Relaxed structures from a DFT study of the aqueous equilibrium [Zn(H2O)6]²⁺ + C6H8N3O2⁻ ⇌ [Zn(C6H8N3O2)(H2O)3]⁺ + 3 H2O; ligand, in any protonation state: L-histidinate

They can include metastable forms and fragments. Learned potentials proposed many of the starting structures.

A dissolved species (6 C, 14 H, 3 N, 5 O and 1 Zn atoms, charge +1, singlet), relaxed in B3LYP-D4 in a continuum of water:
29
pbc="F F F"
Zn -0.085 -0.024 1.172
N -1.865 0.521 0.149
C -1.873 -0.348 -1.045
C -0.963 0.241 -2.14
C 0.51 0.259 -1.842
C 1.552 0.269 -2.74
N 2.704 0.345 -1.988
C 2.36 0.368 -0.686
N 1.04 0.32 -0.561
C -1.432 -1.778 -0.658
O -1.738 -2.711 -1.426
O -0.757 -1.908 0.417
H -1.946 1.503 -0.123
H -2.676 0.317 0.738
H -2.886 -0.424 -1.467
H -1.315 1.27 -2.332
H -1.127 -0.318 -3.072
H 1.568 0.233 -3.826
H 3.08 0.409 0.129
O 1.545 -1.036 2.181
O 0.567 1.816 2.102
O -1.228 -0.262 3.048
H 3.655 0.37 -2.351
H 1.714 -0.716 3.082
H 1.38 -1.988 2.277
H -0.086 2.231 2.687
H 0.813 2.504 1.462
H -0.676 -0.445 3.825
H -1.834 -1.018 2.989

A dissolved species (6 C, 10 H, 3 N, 3 O and 1 Zn atoms, charge +1, singlet), relaxed in B3LYP-D4 in a continuum of water:
23
pbc="F F F"
Zn -0.01 -1.429 -0.772
N -1.687 -0.309 -1.147
C -1.082 1.046 -1.206
C -0.819 1.579 0.217
C 0.218 0.864 1.042
C 0.957 1.363 2.087
N 1.715 0.313 2.56
C 1.452 -0.777 1.821
N 0.546 -0.48 0.894
C 0.218 0.991 -2.046
O 0.81 -0.148 -2.122
O 0.63 2.035 -2.57
H -2.431 -0.342 -0.444
H -2.119 -0.545 -2.044
H -1.765 1.751 -1.701
H -1.787 1.557 0.749
H -0.534 2.638 0.142
H 1 2.355 2.528
H 1.928 -1.744 1.966
O 0.33 -3.361 -1.053
H 0.037 -3.966 -0.348
H 2.374 0.353 3.337
H 0.017 -3.745 -1.89

A dissolved species (6 C, 14 H, 3 N, 5 O and 1 Zn atoms, charge +1, singlet), relaxed in B3LYP-D4 in a continuum of water:
29
pbc="F F F"
Zn -1.072 -0.042 -0.473
N 0.209 1.448 -1.28
C 1.532 0.794 -1.329
C 2.207 0.847 0.054
C 1.554 0.043 1.143
C 2.139 -0.471 2.278
N 1.127 -1.075 2.989
C -0.021 -0.936 2.298
N 0.202 -0.263 1.176
C 1.381 -0.664 -1.823
O 2.391 -1.232 -2.283
O 0.23 -1.202 -1.704
H -0.099 1.692 -2.224
H 0.264 2.325 -0.758
H 2.198 1.309 -2.039
H 3.25 0.518 -0.051
H 2.248 1.909 0.352
H 3.167 -0.453 2.63
H -0.977 -1.337 2.625
O -2.54 1.102 0.626
O -2.19 -1.836 0.01
O -2.493 0.254 -2.145
H 1.225 -1.554 3.883
H -2.179 1.525 1.422
H -2.951 1.82 0.117
H -3.144 -1.695 0.12
H -2.111 -2.521 -0.673
H -2.175 -0.18 -2.953
H -3.372 -0.125 -1.987

A dissolved species (6 C, 12 H, 3 N, 4 O and 1 Zn atoms, charge +1, singlet), relaxed in B3LYP-D4 in a continuum of water:
26
pbc="F F F"
Zn -1.392 -0.103 0.065
N -0.797 1.462 -1.174
C 0.41 0.916 -1.836
C 1.617 0.96 -0.877
C 1.58 0.031 0.305
C 2.641 -0.53 0.975
N 2.102 -1.252 2.017
C 0.763 -1.138 1.969
N 0.413 -0.365 0.947
C 0.12 -0.526 -2.31
O -0.82 -1.147 -1.708
O 0.828 -1.002 -3.216
H -0.578 2.338 -0.692
H -1.513 1.683 -1.87
H 0.67 1.513 -2.722
H 1.712 2.002 -0.524
H 2.527 0.748 -1.454
H 3.713 -0.47 0.803
H 0.084 -1.625 2.666
O -2.834 -1.56 0.334
O -2.521 1.002 1.487
H 2.624 -1.789 2.707
H -2.625 -2.417 -0.073
H -3.092 -1.753 1.251
H -2.173 1.892 1.664
H -3.458 1.132 1.268

A dissolved species (6 C, 16 H, 3 N, 6 O and 1 Zn atoms, charge +1, singlet), relaxed in B3LYP-D4 in a continuum of water:
32
pbc="F F F"
Zn -1.19 -1.272 -0.151
N -0.878 0.758 0.325
C -0.551 1.486 -0.916
C 0.963 1.408 -1.271
C 1.885 1.471 -0.095
C 2.517 2.548 0.485
N 3.223 2.037 1.552
C 3.009 0.701 1.599
N 2.204 0.326 0.619
C -1.323 0.863 -2.096
O -1.595 -0.383 -2.008
O -1.58 1.578 -3.082
H -1.761 1.11 0.702
H -0.175 0.927 1.047
H -0.839 2.544 -0.825
H 1.18 2.23 -1.966
H 1.161 0.467 -1.805
H 2.53 3.605 0.233
H 3.457 0.053 2.351
O -1.132 -2.074 1.868
O -1.564 -3.206 -1.007
O -3.35 -1.129 0.318
O 0.861 -1.837 -0.209
H 3.815 2.567 2.188
H -0.242 -2.057 2.255
H -1.696 -1.603 2.502
H -1.468 -3.936 -0.375
H -2.456 -3.308 -1.378
H -3.771 -1.969 0.562
H -3.853 -0.809 -0.448
H 1.447 -1.079 0.136
H 1.172 -2.018 -1.11

A dissolved species with 12 outer waters (6 C, 38 H, 3 N, 17 O and 1 Zn atoms, charge +1, singlet), relaxed in B3LYP-D4 in a continuum of water:
65
pbc="F F F"
Zn 0.759 0.388 -0.101
N -1.041 0.941 -1.096
C -1.253 -0.075 -2.139
C -0.385 0.222 -3.376
C 1.103 0.142 -3.183
C 2.063 -0.081 -4.144
N 3.276 -0.001 -3.496
C 3.044 0.248 -2.192
N 1.74 0.343 -1.969
C -0.959 -1.469 -1.557
O -1.505 -2.468 -2.084
O -0.161 -1.53 -0.571
H -1.019 1.875 -1.509
H -1.832 0.92 -0.44
H -2.301 -0.083 -2.474
H -0.659 1.236 -3.716
H -0.676 -0.461 -4.186
H 1.984 -0.28 -5.209
H 3.83 0.343 -1.446
O 2.383 -0.61 0.853
O 1.512 2.364 0.434
O -0.295 0.488 1.815
H 4.192 -0.12 -3.923
H 2.832 0.024 1.454
H 2.121 -1.363 1.436
H 0.78 2.815 0.915
H 1.607 2.887 -0.405
H 0.285 0.314 2.595
H -1.039 -0.154 1.916
O -0.652 -3.268 1.393
H -0.434 -2.645 0.651
H -1 -4.047 0.909
O 1.653 -2.568 2.644
H 2.283 -3.285 2.809
H 0.841 -2.99 2.269
O -3.496 0.352 0.573
H -3.131 -0.228 1.278
H -3.9 1.093 1.048
O -2.277 -1.317 2.444
H -1.792 -2.123 2.142
H -2.012 -1.171 3.383
O 1.328 -0.126 3.954
H 2.046 0.46 3.632
H 1.544 -1.02 3.609
O -0.876 3.13 1.617
H -0.974 3.59 2.463
H -0.848 2.163 1.823
O -1.261 -0.735 4.962
H -0.379 -0.383 4.72
H -1.707 -0.003 5.416
O -1.552 -4.881 -0.718
H -2.477 -5.169 -0.748
H -1.533 -4.033 -1.229
O 3.141 1.488 2.49
H 4.02 1.875 2.617
H 2.7 2.021 1.791
O -3.19 -2.301 -4.25
H -2.573 -2.341 -3.48
H -2.925 -3.04 -4.816
O -1.203 4.349 -0.861
H -1.991 4.011 -1.313
H -1.19 3.895 0.012
O 1.289 3.765 -1.864
H 1.77 4.599 -1.972
H 0.371 4.028 -1.604
